Crystal	Space group	Case	Method	Relaxation-induced lowering of the kink energy εk [meV]	Total coordination deficit per kink relative to the straight step (r_cut = 3.41 Å)
Ta	Im-3m	kink in the step along [1-11] on the (110) surface, unreconstructed, from the vicinal (15 10 -3) surface with kinks 10.4 Å apart and terraces 9.1 Å wide	PBEsol	157	0.67